{"compound": "Cu3Au-type MnNi3", "system": "W(Ni), 1 of 24 replaced", "method": "r2SCAN", "DOS near EF (about ±0.4 eV) [states/eV per atom]": 0.638, "spin polarisation in the vicinity of the Fermi level [%]": -22.29, "largest local magnetic moment (spin contribution) [μ_B]": 3.566}
{"compound": "trigonal TaSnS2Se2", "space_group": "#164", "method": "rev-vdW-DF2", "DOS near EF (about ±0.4 eV) [states/eV per atom]": 0.314}
{"compound": "Pt3NiCuAl7", "space_group": "Amm2", "method": "HSE03", "DOS near EF (about ±0.4 eV) [states/eV per atom]": 0.297}
{"compound": "tetragonal ordered W0.5Mo0.5Ge0.5Si1.5", "space_group": "#99", "system": "Mo(W)^×, cell size N_atoms = 24", "method": "optB88-vdW", "DOS near EF (about ±0.4 eV) [states/eV per atom]": 0.154}
{"compound": "AlB2-type titanium diboride", "system": "Nb(Ti), 4.17% Nb-doped", "method": "BEEF-vdW", "DOS near EF (about ±0.4 eV) [states/eV per atom]": 0.164}
{"compound": "hexagonal Sr2CoCuP2", "space_group": "#187", "system": "P(Cu)^×, cell size N_atoms = 24", "method": "r²SCAN+rVV10", "DOS near EF (about ±0.4 eV) [states/eV per atom]": 0.445, "spin polarisation in the vicinity of the Fermi level [%]": -47.16, "largest local magnetic moment (spin contribution) [μ_B]": 1.427}
{"compound": "orthorhombic ScPtPdNi", "space_group": "#47", "system": "Ni(Sc)^×, cell size N_atoms = 32", "method": "PBEsol", "DOS near EF (about ±0.4 eV) [states/eV per atom]": 0.936, "spin polarisation in the vicinity of the Fermi level [%]": -24.12, "total magnetization of the cell [μ_B]": 4.394, "largest local magnetic moment (spin contribution) [μ_B]": 0.732}
{"compound": "Ta3AlC2 MAX phase", "method": "vdW-DF2", "DOS near EF (about ±0.4 eV) [states/eV per atom]": 0.201}
{"compound": "triclinic ordered Sn1.5Si2.5GeC3", "space_group": "#1", "system": "N(C) (site 4 of 6), 1 of 12 replaced", "method": "r2SCAN", "DOS near EF (about ±0.4 eV) [states/eV per atom]": 0.149}
{"compound": "LaZrNi2Ge2", "space_group": "P-3m1", "system": "neutral Ni-on-La antisite, 24-atom cell", "method": "AM05", "DOS near EF (about ±0.4 eV) [states/eV per atom]": 0.590}
{"compound": "tetragonal La3Ni2N3P2", "space_group": "#139", "method": "r²SCAN+rVV10", "DOS near EF (about ±0.4 eV) [states/eV per atom]": 0.304}
{"compound": "orthorhombic Sr2Pd5Au5", "space_group": "#47", "system": "Ca(Sr) (next to 6 Au and 12 Pd), 1 of 4 replaced", "method": "PBEsol", "DOS near EF (about ±0.4 eV) [states/eV per atom]": 0.485}
{"compound": "Nb3Pd2", "space_group": "I4/mmm", "system": "neutral Pd vacancy, 25-atom cell", "method": "PBEsol", "DOS near EF (about ±0.4 eV) [states/eV per atom]": 0.794}
{"compound": "triclinic Hf3V2Se10", "space_group": "#2", "system": "Bi(Se) (site 4 of 5), 1 of 20 replaced", "method": "rVV10", "DOS near EF (about ±0.4 eV) [states/eV per atom]": 0.459, "spin polarisation in the vicinity of the Fermi level [%]": 60.26, "total magnetization of the cell [μ_B]": 5.981, "largest local magnetic moment (spin contribution) [μ_B]": 1.561}
{"compound": "hexagonal Mg2Al3B10", "space_group": "#191", "system": "P(B) (site 2 of 3), 10% P-doped", "method": "SCAN+rVV10", "DOS near EF (about ±0.4 eV) [states/eV per atom]": 0.117}
{"compound": "Sr2Pt3Ga4Sn", "space_group": "P-4m2", "system": "neutral Pt vacancy (5-fold site), 30-atom cell", "method": "HSE06", "DOS near EF (about ±0.4 eV) [states/eV per atom]": 0.379}